{"formula": "aqueous half-reaction [SnCl2(H2O)4]²⁺ + 2 e⁻ ⇌ [SnCl2(H2O)2] + 2 H2O", "xc": "PBE0-D3(BJ)/SMD//B3LYP-D4 with 12 explicit outer waters", "remark": "the method's mean absolute error on like measurements is 0.19 V", "standard reduction potential vs SHE [V]": 0.24}
{"formula": "KAu4In6", "sg": "P-6m2, hexagonal", "case": "structure optimized with r2SCAN", "xc": "PBEsol + Boltzmann transport with a constant mean free path", "remark": "the same calculation in r2SCAN missed its lab check", "ordinary weak-field Hall coefficient at 295 K (negative if electron-like) (field along a) [×10⁻¹⁰ m³/C]": 1.34, "ordinary weak-field Hall coefficient at 295 K (negative if electron-like) (field along c) [×10⁻¹⁰ m³/C]": 8.86, "ordinary weak-field Hall coefficient at 295 K (negative if electron-like) (averaged over directions) [×10⁻¹⁰ m³/C]": 3.84}
{"formula": "organosilicate glass (SiCOH) with one methyl group to each Si (modelled as Si22C22O33H66)", "case": "reaction Si-O + HCl → Si-Cl + H-O of one molecule with one Si-O bond, at one 1.61 Å bond picked as typical, with the attacked Si bonded to 3 O and 1 C, and the leaving O to 2 Si at an angle of 149° to the bond", "xc": "PBE0-D3(BJ) on r²SCAN+rVV10 geometries", "remark": "the same calculation in r2SCAN+rVV10 missed its lab check on reaction energies; the glass is a bond-switching model", "reaction energy (from the free gas and the empty glass, negative if favourable) [eV]": 0.44}
{"formula": "aqueous oxidation of the Si-H bond of Si-H on the dimer of a nine-atom cage cut from Si(100) and capped with H (a cluster model of silicon) by HO2⁻", "case": "stepwise oxidative pathway, 1 M etchant, 3 added explicit waters", "xc": "ωB97M-V/SMD//B3LYP-D4", "remark": "this method missed its lab check", "electronic energy of the reactant complex relative to the separated reactants [kJ/mol]": -27.2, "electronic energy of the first transition state relative to the separated reactants (Si-O forms) [kJ/mol]": -29.4, "electronic energy of the intermediate relative to the separated reactants (adduct) [kJ/mol]": -43.7, "electronic energy of the product complex relative to the separated reactants [kJ/mol]": -464.6}